DFT results

With r²SCAN+rVV10, we obtain for a neutral B atom on Ga's site in H-terminated GaN(0001)-(2×2) with N adatoms (1.05 nm² cell) (remark: includes a rearrangement of the surface; the dopant has lost some of that site's bonds) a mean length of the B atom's bonds to the host (in the top atomic layer (a site that bears an adatom)) of 1.51 Å.